Formula	Space group	Functional	Result
Cs₂CaZn₂Se₂S₂	C2/m	HSE06	mean shortest distance from S to any other atom 2.433 Å; mean shortest distance from Se to any other atom 2.410 Å
ordered InAlTe₂.₅S₀.₅	Cm	r2SCAN+D3(BJ)	mean shortest distance from S to any other atom 2.371 Å; mean shortest distance from Te to any other atom 2.621 Å
ordered Li₂SiSe₀.₅S₂.₅	Cm	PBEsol	mean shortest distance from S to any other atom 2.104 Å; mean shortest distance from Se to any other atom 2.323 Å
WS2O	Cmme	r²SCAN	mean shortest distance from S to any other atom 2.230 Å
Cu2C2N2SeS	Cm	HSE06	mean shortest distance from S to any other atom 1.659 Å; mean shortest distance from Se to any other atom 1.815 Å
Na₈Mo₂N₄SO₃	P1	HSE06	mean shortest distance from S to any other atom 2.326 Å
Na₈Mo₂N₄S₃O	P1	HSE06	mean shortest distance from S to any other atom 2.350 Å